crystal  case  method  remark  result
bond-breaking step that turns adsorbed Hf(NH3)Br3 into adsorbed Hf(NH2)Br3 plus hydrogen adatom on Hf/N-terminated HfN(100)  -  harmonic transition-state theory on r²SCAN+rVV10//rev-vdW-DF2  the same calculation in rev-vdW-DF2 missed its lab check on barriers; the barrier may be too low, as DFT didn't follow the whole path  base-10 logarithm of the forward reaction rate constant in s⁻¹ at 200 °C 10.9; base-10 logarithm of the forward reaction rate constant in s⁻¹ at 300 °C 11.1; base-10 logarithm of the forward reaction rate constant in s⁻¹ at 400 °C 11.3; log₁₀(k_−1/s⁻¹), reverse step, per site with θ = 1 for each reacting adsorbate, T = 300 °C -6.4
elementary step MoOCl3* → MoOCl2* + Cl* on the Si-terminated (110) surface of Mo3Si at a preadsorbed Si coverage of 17.7 nm⁻²  surface cell area 1.35 nm²  harmonic transition-state theory on RPBE//rev-vdW-DF2  the surface itself rearranges; an adsorbed state may be short-lived; the layer rearranges into a higher form than its reference, and a lower one may exist; the search may have missed a lower arrangement of the layer; only an estimate, as no saddle converged  base-10 logarithm of the forward reaction rate constant in s⁻¹ at 200 °C 10.5; base-10 logarithm of the forward reaction rate constant in s⁻¹ at 300 °C 10.8; base-10 logarithm of the forward reaction rate constant in s⁻¹ at 400 °C 11.1